HSE06-D3//r2SCAN+rVV10 gives hexafluorobutadiene adsorbed on α-cristobalite SiO2(101) with 2.4 OSiMe3 and 2.4 OH per nm² (molecular adsorption, coverage 0.61 nm⁻²) (remark: not checked against measurements; one of several forms of this termination; at best metastable, as a reacted form is lower in r2SCAN+rVV10) an adsorption energy E$_{ads}$ (negative = exothermic) of -0.40 eV.

HSE06-D3//r2SCAN+rVV10 predicts that NH$_{3}$ on the Si(100)-(2×1):Br surface, one Br on every dimer atom (molecular adsorption, coverage 0.85 nm⁻²) (remark: not checked against measurements) has an adsorption energy E$_{ads}$ (negative = exothermic) of -0.18 eV.

r2SCAN+rVV10 predicts that HNMe2 adsorbed on amorphous Al2O3 with 7.2 F per nm² (molecular adsorption, coverage 0.90 nm⁻²) (remark: not checked against measurements; one small patch, and a learned potential made the glass; the surface is metastable, as it has a lower form) has an adsorption energy E$_{ads}$ (negative = exothermic) of -2.06 eV.